First-principles data

Experimentally, SiTe (amorphous) has an optical gap of 1.24 eV (mobility edge to mobility edge transition, pump-probe reflectivity).
Task: estimate the r²SCAN+rVV10 result for SiTe (R-3m).
Answer: calculated bandgap energy 0.00 eV

Task: estimate the HSE06 result for LiCuIn2Te4 (I-4).
Answer: calculated bandgap energy 1.52 eV

Task: estimate the HSE06 result for NaTaWO6 (Imma).
Answer: calculated bandgap energy 4.31 eV

Q: What does HSE06 give for Hf7ZrO16 (P-1)?
A: The calculated bandgap energy is 5.61 eV.